DFT results

crystal, case, theory, remark, "initial-state part of the C 1s shift (relative to C bonded to 3 H and C in gaseous SiH2(NEt2)2, after adding the adsorbate-free surface's work function) [eV]"
pristine TiN (100) facet, "C atom (in C4H12NSi; bonded to 3 H and C; one of 2 alike) of the adsorbed product of the step SiH2(NEt2)2 → SiH2(NEt2)* + NEt2*, θ = 0.86 nm⁻²", r2SCAN ΔSCF on r2SCAN+rVV10 geometries, not checked against measurements; the program warned about the relaxation's electronic state; the product may have lower forms, 0.58